Calculated properties

[PBE] HfSi2O6 (space group C2): mass density = 3.766 g/cm^3, ⟨d_NN⟩ = 1.666 Å, unit-cell edge length a = 9.901 Å, b = 5.012 Å, lattice constant c = 5.879 Å, cell angle beta (conventional cell) = 91.82 degrees
[PBEsol] ordered Ga0.75Al0.25Sb (space group Cm, #8): mass density = 5.235 g/cm^3, ⟨d_NN⟩ = 2.645 Å, unit-cell edge length a = 16.07 Å, b = 4.318 Å, lattice constant c = 7.470 Å, cell angle beta (conventional cell) = 117.7 degrees